Calculated properties

H-terminated Si(110) (one H per surface Si atom), etch step H2O2(g) → H2O (near the surface, with no covalent bond to it) + O (on the site's own Si and its neighbour Si), with the surface's Si-Si (the named bond) parted (the first reaction of H2O2 near the Si-Si chain bond of (*Si)(*SiH)SiF2; once the site has reacted with 1 HF), in-plane cell area of 1.25 nm² / HSE06-D3(BJ)//r2SCAN+rVV10 (remark: r2SCAN+rVV10 missed its lab check on barriers; another bond may react more easily) / reaction barrier measured from the adsorbed initial state: 0.63 eV / TS energy relative to isolated reactants: 0.35 eV / ΔE‡_rev: 5.81 eV
amorphous SiO2 surface with 4.1 F atoms per nm², reaction HfCp(NMe2)3 → Hf(C5H5)(NMe2)2* + NMe2* (opening one of the surface's Si-O bonds; HfCp(NMe2)3 = (cyclopentadienyl)tris(dimethylamido)hafnium), supercell area of 1.45 nm² / rev-vdW-DF2//r2SCAN+rVV10 (remark: r2SCAN+rVV10 missed its lab check on barriers; one patch of a glass that a learned potential made; the slab has a lower form) / energy barrier with respect to the adsorbed state: -0.01 eV / ETS relative to the separated reactants: -0.69 eV